DFT results

- tetragonal Ag3Ni4 [#139]: WC magnetization M 0.3 μ_B/atom
- MnAl [P4/mmm], +3% uniaxial strain along [110]: DFT-r2SCAN magnetization M 1.3 μ_B/atom
- NpCuPO [P4/nmm], +2.4% uniaxial strain along [001]: DFT-HSE06 magnetization M 0.8 μ_B/atom
- trigonal FeLiNa2H6 [#164], parallel spin configuration: DFT (LDA) magnetization M 0.1 μ_B/atom